According to r2SCAN+rVV10, WF$_{6}$ on β-Si$_{3}$N$_{4}$(0001) (6.0 Cl/nm², 6.0 NH/nm²) (coverage 0.67 per nm², reacted: split into WF5Cl (with Cl from the surface, unbound) and F (on Si), 1 W-F bond opened) (remark: not checked against measurements; other products may be lower) has a reactive adsorption energy from the gas (negative if exothermic) of -0.70 eV.